DFT results

Within PBE, MgAl (11-20) (space group R-3m, No. 166) (9.1 Å thick layer) (remark: doubtful) is found to have a D(E) averaged from about 0.2 eV below to about 0.2 eV above EF of 0.462 states/eV per atom.
Li₄Sr₃PbN₄ (space group I-42m, No. 121) was studied in PET-OMat-S (machine-learned potential), where its average volume per atom equals 17.9 Å³/atom.
cubic GaP (1 1 0) (11.7 Å thick layer) was studied in PBEsol (remark: doubtful: it includes the strain energy of another functional's geometry), where its surface energy per unit area equals 0.88 J m-2. In experiments on it, the surface energy is 1.9 J/m² (zinc-blende, (110) face).
SnGe₄SeTe₄ (11-20) (space group R3m, No. 160) (8.4 Å thick layer) was studied in PBEsol, where its electron affinity (EA) equals 4.11 eV.